First-principles data

wurtzite beryllium oxide (No. 186), F interstitial
functional: r2SCAN
distance from the F atom to its nearest neighbour, Be (charge +1): 1.67 Å
distance from the F atom to its nearest neighbour, Be (charge -1): 1.58 Å

Cu vacancy on Al-terminated θ-CuAl2(001), most stable termination, unreconstructed
functional: RPBE + transition-state theory with r2SCAN vibrations
remark: the same calculation in r2SCAN missed its lab check on pure metals' adatoms; its lowest form is Al vacancy plus Al on Cu's site
log10 of the defect's own diffusion coefficient in cm²/s at 300 °C: -7.1
log10 of the surface mass-transport diffusivity δD in cm³/s at 100 °C (stoichiometric crystal): -26.4
log10 of the surface mass-transport diffusivity δD in cm³/s at 300 °C (stoichiometric crystal): -20.1
log10 of the surface mass-transport diffusivity δD in cm³/s at 400 °C (stoichiometric crystal): -18.3

C-segregated Ru(0001)/wz-AlN(000$\bar{1}$) coincidence interface, N-terminated, area per solute 0.76 nm², supercell with 4:3 surface cells, rotation angle 30°, in-plane strains in AlN of 0.5% and 0.5%
functional: r2SCAN
remark: not checked against measurements; an idealized interface, with no sites tried inside the AlN
segregation energy from an interstitial site in bulk Ru (negative if bound) (most stable site): -0.72 eV

the reaction SiCl(CH3)2* → SiClCH3* + CH3* on W(110)
functional: RPBE//rev-vdW-DF2
remark: not checked against measurements
reaction energy (each species adsorbed separately): -0.07 eV